According to GGA-PBEsol, InGaOs (I4mm) (remark: without LO-TO splitting) has a top optical phonon of 230 cm⁻¹.
According to GFN1-xTB (tight binding), InB5P6 (R3) (remark: without LO-TO splitting) has a top optical phonon of 722 cm⁻¹.
According to HSE, IrPTe (P213) (same cell size and shape as IrAsTe) has a theoretical band gap of 1.79 eV.
According to r²SCAN, ordered Ge0.5Si0.5SSe (C2) has a lattice constant a of 8.161 Å, a lattice constant b of 9.104 Å, a lattice constant c of 5.676 Å, a density of 3.525 g/cm³, a mean distance to the nearest neighbour of 2.203 Å and a β of the conventional cell of 133.9 °.
At the HSEsol level, MgY3N (Pm-3m) shows a volume of 22.7 Å³ per atom.
At the GGA-PBEsol level, Al5P2AsN2 (I-4m2) (under an applied pressure of 3 GPa) shows a static permittivity of 12.6.
According to PET-OMat-S (machine-learned potential), MnP-type WP (Pnma) (remark: without LO-TO splitting) has a top optical phonon of 408 cm⁻¹.
According to AM05, RhMo2C (P63/mmc) has a density of states within about 0.2 eV of the Fermi level of 0.739 states/eV per atom.
According to r2SCAN+D3(BJ), ordered Cs0.5KRb0.5AuP (Pm) (+1% (001) biaxial strain) has a volume of 30.2 Å³ per atom.
At the r²SCAN level, Au2ScMg (P63/mmc) shows a resistivity from phonons at 300 K (in the basal plane) of 22.55 μΩ cm, a resistivity from phonons at 300 K (along c) of 28.90 μΩ cm, an electron-phonon coupling constant λ of 0.378 and an electrons' mean free path at 300 K of 5.889 nm.
According to r²SCAN, Cu3Au-type Mn3Ge (uniaxial strain ε = +2.4% along [001]) has a theoretical band gap of 0.00 eV. Experiment gives unstrained Mn3Ge (phase not stated) a band gap of 0 eV (a metal, no gap).
According to r²SCAN, Heusler AlCu2Ti (uniaxial strain ε = +3% along [110]) has a lowest optical phonon at the zone centre (negative if imaginary) of 130.3 cm⁻¹.